DFT results

(11-20)-oriented Ga4InNAs4 surface (R3m), film thickness 5.9 Å by HISS -> electron affinity χ 4.3 eV
titanium orthosilicate (TiSiO4) (P21/c), (001) facet, film thickness 9.5 Å by hybrid DFT (HSE06) -> electron affinity χ 3.7 eV
Hf2VN3 (P-3m1), (10-10) surface, 10.8 Å film by HSE12+SOC (remark: doubtful) -> electron affinity χ 3.4 eV
CrInS3 (Cmc21), nanosheet, 1 ML by rVV10 -> electron affinity χ 5.0 eV
CsRb3Au4 (R-3m), (11-20) surface, 11.5 Å film by DFT (PBEsol) -> electron affinity χ 2.3 eV
(11-20)-oriented Pb3Mg2S4Se surface (R-3m), film thickness 4.0 Å by LAK -> electron affinity χ 2.6 eV
(001)-oriented CoY6Br10 surface (P-1), film thickness 8.4 Å by DFT (PBEsol) -> electron affinity χ 3.9 eV
(100)-oriented Cs3H2F surface (I4/mmm), film thickness 4.3 Å by HLE17 -> electron affinity χ 0.9 eV
Pb2Ti3O8 (C2/m), (110) surface, 10.6 Å film by DFT (PBEsol) -> electron affinity χ 3.2 eV
matlockite-type PbFI, nanosheet, 1 ML by DFT-LDA -> electron affinity χ 4.6 eV
ZnSe (R3m), (11-20) surface, 10.0 Å film by DFT (r2SCAN) -> electron affinity χ 3.6 eV [observed: ZnSe (cubic, F-43m): electron affinity = 4.09 eV]
(101)-oriented ZrMgN2 surface (I41/amd), film thickness 4.0 Å by DFT-LDA -> electron affinity χ 2.7 eV
ordered Zr0.5Ti0.5I2 (Cm), nanosheet, 1 ML by HSE06+D3 -> electron affinity χ 3.9 eV
ordered Sb2S1.5Te1.5 (P2/m), nanosheet, 3-layer stack by TPSS (remark: doubtful: the cells may differ in a second way, such as a distortion that only some of them made, so their differences needn't come from the stated change) -> electron affinity χ 4.8 eV
PbCdSn2Te4 (C2/m), (010) surface, 11.1 Å film by DFT (PBEsol) -> electron affinity χ 4.2 eV
(010)-oriented SnPb5S6 surface (C2/m), film thickness 18.7 Å by DFT-LDA (remark: doubtful: the k-points may have missed a band edge, or a crossing of bands) -> electron affinity χ 4.2 eV
zirconium diiodide (ZrI2), neutral point defect Va(I) (site 1 of 2) in a sheet, cell size N_atoms = 36 by DFT (r2SCAN) -> electron affinity χ 3.7 eV
ordered Sb2Se1.5Te1.5 (Cm), nanosheet, 1 ML by DFT-LDA (remark: doubtful) -> electron affinity χ 4.8 eV
(11-20)-oriented Al2In3N2P3 surface (R3m), film thickness 5.7 Å by hybrid DFT (HSE06) -> electron affinity χ 4.3 eV
(100)-oriented CdCs2GeTe4 surface (I-42m), film thickness 9.0 Å by hybrid DFT (HSE06) -> electron affinity χ 3.5 eV
(110)-oriented half-Heusler CoNbGe surface, film thickness 10.0 Å by hybrid DFT (HSE06) -> electron affinity χ 4.1 eV
Ge2ZrF8 (C2/m), nanosheet, 1 ML by vdW-DF2 -> electron affinity χ 2.8 eV
ordered PdSe0.5S1.5 (Pc), nanosheet, 2-layer stack by DFT-LDA -> electron affinity χ 4.9 eV
(0001)-oriented Mo3BaTe3 surface (P63/m), film thickness 4.6 Å by hybrid DFT (HSE06) -> electron affinity χ 3.4 eV